DFT results

1. RbTlF4 in P-3m1: HSE calculated band gap 4.5 eV
2. TbReSi2 in Cmcm, no. 63: GGA-PBE bulk modulus 128 GPa
3. Ba2GeP2 in P21/c, no. 14: HSE calculated least direct gap 1.18 eV
4. Li2PtPb in Fm-3m, no. 225: r²SCAN density 10.89 g/cm³, cohesive energy 3.35 eV/atom, states at Fermi level 0.304 per eV per atom
5. Na6ZnS4 in P63mc, no. 186: r²SCAN density 2.34 g/cm³, cohesive energy 3.04 eV/atom
6. Rb2GeBr6 in Fm-3m, no. 225, start: r²SCAN: G₀W₀@r2SCAN least direct gap by G0W0 from r2SCAN 2.76 eV, excess of the least direct gap over the band gap by G0W0 from r2SCAN 0.00 eV
7. Ba3TeF4 in P4/mmm, no. 123: r2SCAN+rVV10 density 5.37 g/cm³, energy above competing phases 2 meV/atom, cohesive energy 5.30 eV/atom
8. Li7Rh in Fmm2: r²SCAN net moment 0.0 μB per atom
9. Ag2BeF4 in P-42m, no. 111: r²SCAN volume 17 Å³ per atom
10. KHgSb in P63/mmc, no. 194: HSEsol volume 34 Å³ per atom
11. MoO2Cl2·H2O in Pmn21, no. 31: r2SCAN+D4 energy of formation -1.4 eV per atom [observed: MoO2Cl2(H2O) (phase not stated): formation enthalpy -245.4 kcal/mol (298 K)]
12. Na3As in Fm-3m, no. 225: HSE calculated least direct gap 0.87 eV